DFT results

* monoclinic gallium(III) oxide, N_i, spin magnetic moments of 1 and 2 μB in charge states +2 and +1, respectively, metastable in charge state +2: HISS (remark: such values missed their lab check) relaxation energy (charge +2, from the geometry of charge +1) 1.88 eV, Huang Rhys factor (charge +2, from the geometry of charge +1) 70, effective phonon energy (charge +2, along the +2/+1 configuration coordinate) 24 meV, relaxation energy (charge +1, from the geometry of charge +2) 1.91 eV, Huang Rhys factor (charge +1, from the geometry of charge +2) 66, effective phonon energy (charge +1, along the +2/+1 configuration coordinate) 26 meV
* wurtzite aluminum nitride, C_N, spin magnetic moments of 1 and 0 μB in charge states 0 and -1, respectively: r2SCAN (remark: this level is far from its measurements; such values missed their lab check) relaxation energy (charge 0, from the geometry of charge -1) 0.68 eV, Huang Rhys factor (charge 0, from the geometry of charge -1) 10, effective phonon energy (charge 0, along the 0/-1 configuration coordinate) 58 meV, relaxation energy (charge -1, from the geometry of charge 0) 0.77 eV, Huang Rhys factor (charge -1, from the geometry of charge 0) 11, effective phonon energy (charge -1, along the 0/-1 configuration coordinate) 64 meV
* alpha-quartz silica (space group P3221), Ir_i, spin magnetic moments of 1 and 0 μB in charge states 0 and -1, respectively: DD-r2SCAN (remark: such values missed their lab check) relaxation energy (charge 0, from the geometry of charge -1) 1.35 eV, Huang Rhys factor (charge 0, from the geometry of charge -1) 58, effective phonon energy (charge 0, along the 0/-1 configuration coordinate) 18 meV, relaxation energy (charge -1, from the geometry of charge 0) 1.32 eV, Huang Rhys factor (charge -1, from the geometry of charge 0) 49, effective phonon energy (charge -1, along the 0/-1 configuration coordinate) 21 meV
* wurtzite gallium nitride, N_Ga, spin magnetic moments of 0 and 1 μB in charge states +2 and +1, respectively, metastable in charge state +1: HISS (remark: a lower electronic state was found; such values missed their lab check) relaxation energy (charge +2, from the geometry of charge +1) 1.04 eV, Huang Rhys factor (charge +2, from the geometry of charge +1) 33, effective phonon energy (charge +2, along the +2/+1 configuration coordinate) 28 meV, relaxation energy (charge +1, from the geometry of charge +2) 1.00 eV, Huang Rhys factor (charge +1, from the geometry of charge +2) 37, effective phonon energy (charge +1, along the +2/+1 configuration coordinate) 24 meV
* 4H-SiC (space group P63mc), S on Si's site, on the quasi-cubic site of Si, net spin 0 μB at charge 0 and 1 μB at charge -1, in a metastable form at charge 0: r2SCAN (remark: from an extrapolated curve; such values missed their lab check) relaxation energy (charge -1, from the geometry of charge 0) 0.43 eV, Huang Rhys factor (charge -1, from the geometry of charge 0) 6.1
* alpha-aluminum oxide (space group R-3c), Br_O, spin magnetic moments of 0 and 1 μB in charge states +1 and 0, respectively: HISS (remark: one charge is never the lowest (negative U); such values missed their lab check) relaxation energy (charge +1, from the geometry of charge 0) 3.30 eV
* c-silicon, Ta_i, spin magnetic moments of 1 and 0 μB in charge states 0 and -1, respectively: HSE06 (remark: such values missed their lab check) relaxation energy (charge 0, from the geometry of charge -1) 0.08 eV, Huang Rhys factor (charge 0, from the geometry of charge -1) 3.3, effective phonon energy (charge 0, along the 0/-1 configuration coordinate) 24 meV, relaxation energy (charge -1, from the geometry of charge 0) 0.07 eV, Huang Rhys factor (charge -1, from the geometry of charge 0) 2.9, effective phonon energy (charge -1, along the 0/-1 configuration coordinate) 25 meV
* IGZO (space group P2/m), Re_Ga, ordered cations, spin moment of 2 μB in the +2 charge state and 3 μB in the +1 charge state: DD-r2SCAN (remark: from an extrapolated curve; such values missed their lab check) relaxation energy (charge +1, from the geometry of charge +2) 1.39 eV, Huang Rhys factor (charge +1, from the geometry of charge +2) 44
* monoclinic ZrO2 (space group P21/c), Rh on Zr's site, net spin 1 μB at charge -4 and 0 μB at charge -5, in a metastable form at charge -5: HSE06 (remark: one charge is never the lowest (negative U); it has rearranged away from the named sites; a lower electronic state was found; such values missed their lab check) relaxation energy (charge -4, from the geometry of charge -5) 1.36 eV, relaxation energy (charge -5, from the geometry of charge -4) 1.74 eV
* monoclinic hafnia (space group P21/c), vanadium substituting for Hf, spin magnetic moments of 1 and 2 μB in charge states 0 and -1, respectively: HISS (remark: such values missed their lab check) relaxation energy (charge 0, from the geometry of charge -1) 1.16 eV, Huang Rhys factor (charge 0, from the geometry of charge -1) 23, effective phonon energy (charge 0, along the 0/-1 configuration coordinate) 44 meV, relaxation energy (charge -1, from the geometry of charge 0) 1.32 eV, Huang Rhys factor (charge -1, from the geometry of charge 0) 28, effective phonon energy (charge -1, along the 0/-1 configuration coordinate) 42 meV
* hexagonal lanthana (space group P-3m1), Zn_La, spin magnetic moments of 2 and 1 μB in charge states +1 and 0, respectively: HSE06 (remark: the same atoms are lower as another defect; from an extrapolated curve; such values missed their lab check) relaxation energy (charge +1, from the geometry of charge 0) 0.95 eV, Huang Rhys factor (charge +1, from the geometry of charge 0) 36
* beta-Si3N4 (space group P63/m), Mn on Si's site, net spin 4 μB at charge -1 and 5 μB at charge -2: r2SCAN (remark: such values missed their lab check) relaxation energy (charge -1, from the geometry of charge -2) 0.73 eV, Huang Rhys factor (charge -1, from the geometry of charge -2) 9.0, effective phonon energy (charge -1, along the -1/-2 configuration coordinate) 71 meV, relaxation energy (charge -2, from the geometry of charge -1) 0.74 eV, Huang Rhys factor (charge -2, from the geometry of charge -1) 9.5, effective phonon energy (charge -2, along the -1/-2 configuration coordinate) 68 meV
* rutile TiO2 (space group P42/mnm), Ag on Ti's site, net spin 1 μB at charge 0 and 0 μB at charge -1, in a metastable form at charge 0: HISS (remark: the spin is unsure; depends on the cell's size; such values missed their lab check) relaxation energy (charge 0, from the geometry of charge -1) 0.91 eV, Huang Rhys factor (charge 0, from the geometry of charge -1) 13, effective phonon energy (charge 0, along the 0/-1 configuration coordinate) 66 meV, relaxation energy (charge -1, from the geometry of charge 0) 0.95 eV, Huang Rhys factor (charge -1, from the geometry of charge 0) 13, effective phonon energy (charge -1, along the 0/-1 configuration coordinate) 68 meV
* zinc-blende GaSb (space group F-43m), Ru on Ga's site: HSE06 (remark: an unsure finite-size correction; unreliable, as a larger cell changes the relaxation energy greatly) relaxation energy (electron capture at charge +1) 0.16 eV, mean phonon energy (electron capture at charge +1) 16 meV
* zincblende Si0.5Ge0.5 (space group F-43m), Rh_Si, chemically ordered alloy, total spin moment of 1 μ_B in the 0 charge state and 0 μ_B in the -1 charge state: HISS (remark: the same atoms are lower as another defect; such values missed their lab check) relaxation energy (charge 0, from the geometry of charge -1) 0.21 eV, Huang Rhys factor (charge 0, from the geometry of charge -1) 16, effective phonon energy (charge 0, along the 0/-1 configuration coordinate) 13 meV, relaxation energy (charge -1, from the geometry of charge 0) 0.20 eV, Huang Rhys factor (charge -1, from the geometry of charge 0) 15, effective phonon energy (charge -1, along the 0/-1 configuration coordinate) 14 meV
* monoclinic arsenic selenide, Hf_As, 4e Wyckoff site, 3 Se neighbours, mean distance 2.42 Å: DD-RSH-CAM (remark: a charge may not be stable; unreliable, as a larger cell changes the relaxation energy greatly; this method missed its lab check on levels) relaxation energy (hole capture at charge 0) 0.57 eV, mean phonon energy (hole capture at charge 0) 12 meV
* diamond-cubic germanium, Y_Ge, spin magnetic moments of 0 and 1 μB in charge states +1 and 0, respectively: HISS (remark: it has rearranged away from the named sites; one charge is never the lowest (negative U); such values missed their lab check) relaxation energy (charge +1, from the geometry of charge 0) 0.05 eV, Huang Rhys factor (charge +1, from the geometry of charge 0) 4.2, effective phonon energy (charge +1, along the +1/0 configuration coordinate) 13 meV, relaxation energy (charge 0, from the geometry of charge +1) 0.07 eV, Huang Rhys factor (charge 0, from the geometry of charge +1) 4.6, effective phonon energy (charge 0, along the +1/0 configuration coordinate) 14 meV
* zincblende indium phosphide (space group F-43m), V_In, spin magnetic moments of 1 and 0 μB in charge states -2 and -3, respectively: HSE06 (remark: such values missed their lab check) relaxation energy (charge -2, from the geometry of charge -3) 0.27 eV, Huang Rhys factor (charge -2, from the geometry of charge -3) 22, effective phonon energy (charge -2, along the -2/-3 configuration coordinate) 11 meV, relaxation energy (charge -3, from the geometry of charge -2) 0.44 eV, Huang Rhys factor (charge -3, from the geometry of charge -2) 33, effective phonon energy (charge -3, along the -2/-3 configuration coordinate) 13 meV
* bixbyite indium(III) oxide, Ni_In, In site, CN = 6 (O), d_avg = 2.18 Å, M = 0 μB (q = +1), 1 μB (q = 0): HISS (remark: a lower electronic state was found; such values missed their lab check) relaxation energy (charge +1, from the geometry of charge 0) 1.24 eV, Huang Rhys factor (charge +1, from the geometry of charge 0) 27, effective phonon energy (charge +1, along the +1/0 configuration coordinate) 43 meV, relaxation energy (charge 0, from the geometry of charge +1) 1.24 eV, Huang Rhys factor (charge 0, from the geometry of charge +1) 33, effective phonon energy (charge 0, along the +1/0 configuration coordinate) 34 meV